Simulation summary

formation of SiF2(OH)(GeH3) and H2 from SiHF2(GeH3) and H2O in aqueous solution, undissociated molecules at 1 mol/L in pure water, no explicit solvent
functional: LC-ωPBE-D3(BJ)/SMD//B3LYP-D4
remark: checked against only a few measurements
Gibbs energy of reaction at 25 °C: -90.8 kJ/mol

formation of SiF3(OCH3) and H2SO4 from SiF3(CH3) and S(O)2(OH)(OOH) in aqueous solution, undissociated molecules at 1 mol/L in pure water, no explicit solvent
functional: ωB97M-V/C-PCM//B3LYP-D4
remark: checked against only a few measurements
Gibbs energy of reaction at 25 °C: -330.8 kJ/mol

formation of GeF3Cl and Ge(OH)4 from HCl and Ge(OH)3(OGeF3) in aqueous solution, undissociated molecules at 1 mol/L in pure water, no explicit solvent
functional: ωB97M-V/C-PCM//B3LYP-D4
remark: checked against only a few measurements
Gibbs energy of reaction at 25 °C: -17.4 kJ/mol

formation of SiH3(CH3) and SiF3(OH) from HF and SiF2(OH)(CH2SiH3) in aqueous solution, undissociated molecules at 1 mol/L in pure water, no explicit solvent
functional: PBE0-D3(BJ)/SMD//B3LYP-D4
remark: checked against only a few measurements; the continuum hydrates HF too weakly
Gibbs energy of reaction at 25 °C: -102.5 kJ/mol

formation of Si(OH)3(OP(O)(OH)2) and CH3(NH2) from Si(OH)3(NHCH3) and H3PO4 in water, undissociated molecules at 1 mol/L in pure water, no explicit solvent
functional: ωB97M-V/C-PCM//B3LYP-D4
remark: checked against only a few measurements
Gibbs energy of reaction at 25 °C: -45.3 kJ/mol

aqueous reaction H13FSi9 (SMILES F[Si]12[SiH2][SiH]3[SiH2][SiH]([SiH2][SiH]1[SiH2]3)[SiH2]2) + H2O2 → H13FOSi9 (SMILES F[Si]12O[SiH]3[SiH2][SiH]([SiH2][SiH]([SiH2]3)[SiH2]1)[SiH2]2) + H2O, undissociated molecules at 1 mol/L in pure water, no explicit solvent
functional: ωB97M-V/SMD//B3LYP-D4
remark: checked against only a few measurements
Gibbs energy of reaction at 25 °C: -506.6 kJ/mol
electronic energy of reaction: -523.1 kJ/mol

transformation of Sn(OH)3(OIn(OH)2(H2O)) into In(OH)3(H2O) and Sn(OH)4 by reaction with H2O under aqueous conditions, undissociated molecules at 1 mol/L in pure water, no explicit solvent
functional: r2SCAN-D4/SMD//B3LYP-D4
remark: checked against only a few measurements
Gibbs energy of reaction at 25 °C: 1.7 kJ/mol

transformation of Ta(O)(OH)2(NHTa(O)(OH)2) into Ta(O)(OH)2(NH2) and Ta(O)(OH)2(OOH) by reaction with H2O2 under aqueous conditions, undissociated molecules at 1 mol/L in pure water, no explicit solvent
functional: PBE0-D3(BJ)/SMD//B3LYP-D4
remark: checked against only a few measurements
Gibbs energy of reaction at 25 °C: -25.1 kJ/mol

the aqueous reaction H2O2 + Ge(OH)(GeH3)2(SiH3) → H2O + Ge(OH)(GeH3)2(OSiH3), undissociated molecules at 1 mol/L in pure water, no explicit solvent
functional: DLPNO-CCSD(T)/CBS//B3LYP-D4 plus ωB97M-V/SMD solvation
remark: checked against only a few measurements
Gibbs energy of reaction at 25 °C: -450.0 kJ/mol

H2O2 + Ga(OH)2(OGaF(OH)(H2O))(H2O) → GaF(OH)(OOH)(H2O) + Ga(OH)3(H2O) in aqueous solution, undissociated molecules at 1 mol/L in pure water, no explicit solvent
functional: r2SCAN-D4/SMD//B3LYP-D4
remark: checked against only a few measurements
Gibbs energy of reaction at 25 °C: 50.8 kJ/mol

formation of GaCl2(OH)(H2O) and SbH3 from H2O and GaCl2(SbH2)(H2O) in aqueous solution, undissociated molecules at 1 mol/L in pure water, no explicit solvent
functional: r2SCAN-D4/SMD//B3LYP-D4
remark: checked against only a few measurements
Gibbs energy of reaction at 25 °C: 7.2 kJ/mol

transformation of Sb(OH)2(OSb(OH)2) into SbCl(OH)2 and Sb(OH)3 by reaction with HCl under aqueous conditions, undissociated molecules at 1 mol/L in pure water, no explicit solvent
functional: r2SCAN-D4/SMD//B3LYP-D4
remark: checked against only a few measurements
Gibbs energy of reaction at 25 °C: -55.6 kJ/mol

formation of SiH3(CH3) and SiF2(OH)2 from HF and SiF(OH)2(CH2SiH3) in aqueous solution, undissociated molecules at 1 mol/L in pure water, no explicit solvent
functional: r2SCAN-D4/SMD//B3LYP-D4
remark: checked against only a few measurements; the continuum hydrates HF too weakly
Gibbs energy of reaction at 25 °C: -127.0 kJ/mol

formation of SiF2(OH)(GeH3) and GeH4 from SiF2(GeH3)2 and H2O in aqueous solution, undissociated molecules at 1 mol/L in pure water, no explicit solvent
functional: PBE0-D3(BJ)/SMD//B3LYP-D4
remark: checked against only a few measurements
Gibbs energy of reaction at 25 °C: -97.4 kJ/mol

formation of H2O and Ge(OH)3(SiH3) from H2O2 and GeH(OH)2(SiH3) in aqueous solution, undissociated molecules at 1 mol/L in pure water, no explicit solvent
functional: DLPNO-CCSD(T)/CBS//B3LYP-D4 plus ωB97M-V/SMD solvation
remark: checked against only a few measurements
Gibbs energy of reaction at 25 °C: -393.2 kJ/mol

aqueous reaction H2O + H16OSi10 (SMILES O[SiH]1[SiH]2[SiH2][SiH]3[SiH2][SiH]([SiH2]2)[SiH2][SiH]1[SiH2]3) → H18O2Si10 (SMILES O[SiH](O)[SiH]1[SiH2][SiH]2[SiH2][SiH2][SiH2][SiH]([SiH2]2)[SiH2]1), undissociated molecules at 1 mol/L in pure water, no explicit solvent
functional: ωB97M-V/SMD//B3LYP-D4
remark: checked against only a few measurements
Gibbs energy of reaction at 25 °C: -61.0 kJ/mol
electronic energy of reaction: -86.3 kJ/mol

aqueous reaction Si(OH)(NH2)2(N(SiH3)2) + H3PO4 → Si(OH)(NH2)2(OP(O)(OH)2) + SiH3(NHSiH3), undissociated molecules at 1 mol/L in pure water, no explicit solvent
functional: LC-ωPBE-D3(BJ)/SMD//B3LYP-D4
remark: checked against only a few measurements
Gibbs energy of reaction at 25 °C: -63.4 kJ/mol

the aqueous reaction CH3COOH + Ga(OH)2(NHGa(OH)2(H2O))(H2O) → Ga(OH)2(OC(O)(CH3))(H2O) + Ga(OH)2(NH2)(H2O), undissociated molecules at 1 mol/L in pure water, no explicit solvent
functional: ωB97M-V/SMD//B3LYP-D4
remark: checked against only a few measurements
Gibbs energy of reaction at 25 °C: -27.1 kJ/mol
electronic energy of reaction: -13.8 kJ/mol

formation of CH3COOH and Si(GeH3)2(SiH3)(OSiH2OH) from CH3C(O)OOH and Si(GeH3)2(SiH3)(SiH2OH) in aqueous solution, undissociated molecules at 1 mol/L in pure water, no explicit solvent
functional: ωB97M-V/SMD//B3LYP-D4
remark: checked against only a few measurements
Gibbs energy of reaction at 25 °C: -505.2 kJ/mol
electronic energy of reaction: -512.4 kJ/mol

formation of H2 and GeH(OH)(SiH3)2 from H2O and GeH2(SiH3)2 in aqueous solution, undissociated molecules at 1 mol/L in pure water, no explicit solvent
functional: ωB97M-V/SMD//B3LYP-D4
remark: checked against only a few measurements
Gibbs energy of reaction at 25 °C: 11.5 kJ/mol
electronic energy of reaction: 24.3 kJ/mol

the aqueous reaction H3PO4 + In(OH)2(OIn(OH)2(H2O))(H2O) → P(O)(OH)2(OIn(OH)2(H2O)) + In(OH)3(H2O), undissociated molecules at 1 mol/L in pure water, no explicit solvent
functional: LC-ωPBE-D3(BJ)/SMD//B3LYP-D4
remark: checked against only a few measurements
Gibbs energy of reaction at 25 °C: -13.2 kJ/mol

the aqueous reaction H2O2 + Ge(OH)2(SiH3)2 → Ge(OH)2(OOH)(SiH3) + SiH4, undissociated molecules at 1 mol/L in pure water, no explicit solvent
functional: ωB97M-V/C-PCM//B3LYP-D4
remark: checked against only a few measurements
Gibbs energy of reaction at 25 °C: -33.3 kJ/mol

aqueous reaction H3PO4 + Si(OH)3(OSi(OH)2(OSi(OH)3)) → Si(OH)2(OSi(OH)3)(OP(O)(OH)2) + Si(OH)4, undissociated molecules at 1 mol/L in pure water, no explicit solvent
functional: ωB97M-V/C-PCM//B3LYP-D4
remark: checked against only a few measurements
Gibbs energy of reaction at 25 °C: -0.2 kJ/mol

formation of GeH3(OH) and GeF(OH)3 from HF and Ge(OH)3(OGeH3) in aqueous solution, undissociated molecules at 1 mol/L in pure water, no explicit solvent
functional: r2SCAN-D4/SMD//B3LYP-D4
remark: checked against only a few measurements; the continuum hydrates HF too weakly
Gibbs energy of reaction at 25 °C: -26.0 kJ/mol